monoclinic NpPb₃Na₂Se₆ in C2/m by r2SCAN+rVV10 => mean Bader charge (Na) 0.85 e, mean Bader charge (Pb) 0.97 e, mean Bader charge (Np) 1.88 e, mean Bader charge (Se) -1.08 e
monoclinic Cr₂Y₂Ge₂C in C2/m by r2SCAN meta-GGA => mean Bader charge (Y) 1.72 e, mean Bader charge (Cr) 0.59 e, mean Bader charge (Ge) -1.40 e, mean Bader charge (C) -1.83 e